InGaAsP (space group I2_12_12_1); PET-OMAD-S (machine-learned potential); excess enthalpy over a mechanical mixture of P-4m2 InGaP2 and P-4m2 InGaAs2 1.011 meV per atom